Computed values

band alignment in G0W0 (on r2SCAN's bands) gives Cd5OS4(1 0 0) (I-4m2, No. 119) (atoms: as cut) an ionisation energy by G0W0 of 6.33 eV and an electron affinity by G0W0 of 4.40 eV.